Simulation summary

| Compound | Case | Theory | Remark | P.E. w.r.t. the resting slab and a non-interacting projectile [eV] |
|---|---|---|---|---|
| (0001) face of α-quartz SiO$_2$ bearing 9.7 geminal Si–OH per nm², after 2.8 HCl per nm² were added | one impact of a neutral 50 eV Ar atom, incident along the normal, on a line that passes 1.88 Å from Cl 2.1 Å above the top and 0.48 Å from H 0.6 Å above the top, slab at 0 K, at the moment of the greatest force on the projectile | r2SCAN+rVV10 on r2SCAN geometries | not checked against measurements; one trajectory, not a mean | 14.72 |
| clean Si$_{0.5}$Ge$_{0.5}$(100)-p(2×2) surface with buckled dimers | one impact of a neutral 50 eV Ar atom, incident 75° off normal, on a line 1.37 Å from Ge 1.4 Å below the top and 1.78 Å from Si 0.9 Å below the top, slab at 0 K, at peak force on the projectile | PBEsol on r2SCAN geometries | not checked against measurements; one trajectory, not a mean | 5.01 |
| TiN(111), with a full layer of NH in the places of the next N | one impact of a neutral 25 eV Ar atom, incident along the normal, on a line that passes 1.44 Å from H 1.0 Å above the top and 1.54 Å from H 1.0 Å above the top, slab at 0 K, at the moment of the greatest force on the projectile | r2SCAN | not checked against measurements; one trajectory, not a mean | 16.96 |
| free h-BN monolayer in vacuum | one impact of a neutral 25 eV Kr atom, incident along the normal, aimed at a point 0.1 Å from the highest B atom, on a line that passes 0.10 Å from B at the top and 1.38 Å from N at the top, slab at 0 K, at the moment of the greatest force on the projectile | RPBE on r2SCAN geometries | not checked against measurements; one trajectory, not a mean | 10.26 |
| single layer of WS$_2$ | one impact of a neutral 5 eV Cl atom, normal incidence, impact parameter 0.49 Å to a topmost S and 1.42 Å to W at 1.6 Å below the top, T = 0 K, at maximum force on the projectile | PBEsol on r2SCAN geometries | not checked against measurements; one trajectory, not a mean | 1.82 |
| single layer of WSe$_2$ | one impact of a neutral 5 eV H atom, incident along the normal, aimed at a point 0.1 Å from the highest W atom, on a line that passes 1.84 Å from Se at the top and 1.87 Å from Se at the top, slab at 0 K, at the moment of the greatest force on the projectile | PBEsol on r2SCAN geometries | not checked against measurements; one trajectory, not a mean | 4.76 |
| tungsten (110) after deposition of 14.2 F per nm² onto the bare surface | one impact of a neutral 15 eV Ar atom, incident along the normal, on a line that passes 1.68 Å from F 1.6 Å above the top and 1.37 Å from F 1.3 Å above the top, slab at 0 K, at the moment of the greatest force on the projectile | RPBE on r2SCAN geometries | not checked against measurements; one trajectory, not a mean | 9.88 |
| initially bare Si(100), with buckled dimers (p(2×2)), after adding 13.5 F per nm² | one impact of a neutral 5 eV Cl atom, incident along the normal, aimed at a point 0.1 Å from the highest Si atom, on a line that passes 1.30 Å from F 0.8 Å above the top and 1.50 Å from F 0.6 Å above the top, slab at 0 K, at the moment of the greatest force on the projectile | RPBE on r2SCAN geometries | not checked against measurements; one trajectory, not a mean | 1.90 |
| single layer of MoS$_2$ | one impact of a neutral 25 eV Kr atom, 0° incidence along the surface normal, b = 1.44 Å and b = 1.89 Å for two top-layer S atoms, T$_s$ = 0 K, when the projectile feels the largest force | HSE06 on r2SCAN geometries | not checked against measurements; one trajectory, not a mean | 9.67 |
| pristine (-111) facet of m-HfO$_2$ | one impact of a neutral 5 eV Cl atom, normal incidence, impact line 0.80 Å from an O atom 1.2 Å below the top and 1.59 Å from a Hf atom 1.2 Å below the top, slab at 0 K, at peak force on the projectile | r2SCAN+rVV10 on r2SCAN geometries | not checked against measurements; one trajectory, not a mean | 2.73 |
| Mo(110), with half a layer of O in threefold hollows (2×1) | one impact of a neutral 35 eV Ar atom, incident along the normal, on a line that passes 0.97 Å from Mo 0.1 Å below the top and 1.70 Å from Mo at the top, slab at 0 K, at the moment of the greatest force on the projectile | r2SCAN | not checked against measurements; one trajectory, not a mean | 18.83 |
| free sheet of graphene | one impact of a neutral 5 eV Cl atom, incident along the normal, aimed at a point 0.1 Å from the highest C atom, on a line that passes 0.10 Å from C at the top and 1.36 Å from C at the top, slab at 0 K, at the moment of the greatest force on the projectile | RPBE on r2SCAN geometries | not checked against measurements; one trajectory, not a mean | 3.35 |
| rearranged form of bare β-Si3N4(0001) | one impact of a neutral 25 eV Ar atom, incident along the normal, on a line that passes 1.78 Å from N 0.8 Å below the top and 0.46 Å from Si 1.9 Å below the top, slab at 0 K, at the moment of the greatest force on the projectile | r2SCAN+rVV10 on r2SCAN geometries | not checked against measurements; one trajectory, not a mean | 14.08 |